1. K2RuOF4 (space group Pbam): r²SCAN shifted to the HSE06 gap theoretical E_onset − Eg 0.14 eV, direct absorption onset at α = 10 μm⁻¹ 2.85 eV, direct optical absorption coefficient α at λ = 589 nm 0.00 per μm, maximum theoretical PV efficiency for a 0.5-micrometer-thick absorber (direct absorption only) 6.9 %
2. TaZnAl (space group Amm2, No. 38): r2SCAN V/N 14.9 Å^3/atom
3. Ba2Cu2Ga (space group Immm, No. 71): r2SCAN ε1 at 633 nm -3.5, optical dielectric constant (imaginary part, 633 nm) 13
4. TlPaSe3 (space group R-3, No. 148): r²SCAN+rVV10 effective mass of electrons 22.00 mₑ
5. PaPt5 (space group F-43m, No. 216): r2SCAN g(EF) 0.38 per eV per atom
6. Y2NiS (space group Cmcm, No. 63): r2SCAN 450 nm reflectance 42 %, 550 nm reflectance 50 %, 633 nm reflectance 58 %, 650 nm reflectance 58 %
7. CrMn6GaN2 (space group P4/mmm): r2SCAN 450 nm reflectance 43 %, 550 nm reflectance 43 %, 633 nm reflectance 44 %, 650 nm reflectance 44 %
8. InTiVF6 (space group C2/c, No. 15): r²SCAN+U E_f -2.99 eV per atom
9. Ti4VMn5 (space group P4/mmm): r2SCAN reflection dip wavelength λ_dip 550 nm, dip reflectance 46 %
10. Sr6AgIn5 (space group Cmmm, No. 65): r2SCAN E_f -0.48 eV per atom
11. HfMnRuIr (space group F-43m, No. 216): r2SCAN V/N 15.6 Å^3/atom
12. Ni6Zn2Ge (space group P-62m): r2SCAN Im ε_inter at ħω = 0.5 eV 92, Im ε_inter at ħω = 0.75 eV 66, Im ε_inter at ħω = 1 eV 41, Im ε_inter at ħω = 1.25 eV 24, Im ε_inter at ħω = 1.5 eV 18, Im ε_inter at ħω = 2 eV 14
13. C10H11N3O3 (space group Cc, No. 9): r²SCAN+rVV10 V/N 8.8 Å^3/atom
14. Ba2TmNbO6 (space group Fm-3m, No. 225): HSE06 (remark: 4f levels left out) theoretical minimum direct energy gap 4.50 eV
15. Sr3Ga3N5 (space group P-1, No. 2): r2SCAN B0 103 GPa
16. AuSn3 (space group I4/mmm, No. 139): r2SCAN V/N 25.8 Å^3/atom